| formula | system | method | remark | result |
|---|---|---|---|---|
| amorphous SiO2 with 4.1 OH per nm² | reaction O-H* + Hf(NEtMe)4 → O-Hf(NEtMe)3* + HNEtMe (first ligand exchange), 1.45 nm² cell | r²SCAN+rVV10 | one patch of a glass that a learned potential made | length of the newly formed Hf-O bond in the product 1.97 Å |
| amorphous HfO2 with 6.7 OH per nm² | reaction OH* + tBuCOOH → O2CtBu* + H2O (tBuCOOH = pivalic acid), 1.19 nm² cell | r²SCAN+rVV10 | one patch of a glass that a learned potential made; other bonds change too | Hf–O bond length of the newly formed bond in the product 2.24 Å |